Calculated properties

Formula & Symmetry & System & Functional & Remark & Result \\
\hline
Cs$_{2}$CO$_{3}$ (dicesium carbonate) & P2$_{1}$/c, no. 14 & neutral cesium vacancy (12-fold site), 24-atom supercell & r2SCAN & - & largest on-site spin moment 0.076 Bohr magnetons \\
CsKC$_{2}$ & Pnma, no. 62 & (010) face, 11.7 Å thick layer & HLE17 & - & E$_{vac}$ − E$_{CBM}$ 1.06 eV \\
GdCo$_{2}$B$_{2}$C & I4/mmm, no. 139 & (100) face, 3.5 Å thick layer & PBEsol & - & work function 4.13 eV \\
CuP$_{2}$O$_{4}$H$_{4}$ & P2$_{1}$/c, no. 14 & - & r2SCAN+D3(BJ) & - & largest on-site spin moment 0.729 Bohr magnetons \\
Bi4Sb2Se9 & C2/m & - & HSE06+D3 & - & mean atomic volume 29.2 Å³/atom \\
Li2O & Fm-3m & (311) surface, 9.7 Å film & LDA & - & E$_{vac}$ − E$_{CBM}$ 1.76 eV \\
Sc9ZrAl2 & P4/mmm & Si substituting for Al, 1 in 4 & HSE06 & - & density of states N(E) averaged over approximately E$_{F}$ ± 0.4 eV 0.970 states/eV per atom \\
La3NiInS7 & P63 & Cl substituting for S (site 1 of 3), 1 in 14 & r2SCAN+rVV10 & not the ground state & net spin magnetisation per cell 3 Bohr magnetons \\